DFT results

DFT-r2SCAN predicts that an O atom (bonded to 4 In; 3.03 Å from the defect) at interstitial H (charge -1; as a hydroxyl; nearest metals Ga at 2.4 Å, In at 2.5 Å, In at 2.6 Å, In at 2.6 Å and In at 2.9 Å) in amorphous indium gallium oxide with an atomic In:Ga ratio of 2:1 (remark: not checked against measurements; a learned potential made the glass; it may ionize in a larger cell; metals trap two of the electrons, and in HSE06 such forms are almost never as stable as charge +1; without the cell's charged background, about 0.2 eV higher per unit of positive charge; with the core hole its sign may differ) has an initial-state O 1s binding-energy shift (relative to its element's mean in the defect-free film) of -0.02 eV and an initial-state O 1s binding-energy shift (relative to the same atom without the defect) of -0.02 eV.
DFT-r2SCAN predicts that an O atom (bonded to 4 In; 3.60 Å from the defect) at an O vacancy holding one H (charge -1; as H on metal; the missing O was bonded to 3 In and 1 Ga; nearest metals Ga at 1.7 Å, In at 1.9 Å, In at 2.4 Å, In at 2.5 Å and In at 3.6 Å) in amorphous indium gallium oxide with an atomic In:Ga ratio of 3:1 (remark: not checked against measurements; a learned potential made the glass; it may ionize in a larger cell; metals trap two of the electrons, and in HSE06 such forms are almost never as stable as charge +1; without the cell's charged background, about 0.2 eV higher per unit of positive charge; with the core hole its sign may differ) has an initial-state O 1s binding-energy shift (relative to its element's mean in the defect-free film) of -0.04 eV and an initial-state O 1s binding-energy shift (relative to the same atom without the defect) of -0.23 eV.
DFT-r2SCAN gives an O atom (bonded to 1 In, 2 Ga and 1 Zn; 3.14 Å from the defect) at an O vacancy with one H 2.3 Å away (charge +1; as H on metal; the missing O was bonded to 1 In, 1 Ga and 2 Zn; the metals nearest to the vacant site are Ga at 2.0 Å, Zn at 2.2 Å, Zn at 2.4 Å, In at 3.0 Å and Ga at 3.1 Å) in amorphous form of InGaZnO4 (remark: not checked against measurements; a learned potential made the glass; without the cell's charged background, about 0.2 eV higher per unit of positive charge; with the core hole its sign may differ) an initial-state O 1s binding-energy shift (relative to its element's mean in the defect-free film) of 0.65 eV and an initial-state O 1s binding-energy shift (relative to the same atom without the defect) of 0.12 eV.